Calculated properties

formula	case	theory	remark	change in total magnetization ΔM (4f moments not counted) [μ_B]
6H-Ru2NdBa3O9	V(Ru)^{0}, Ru-rich	DFT (r2SCAN)	ends as another defect, in which one Nd atom has moved into the empty site	2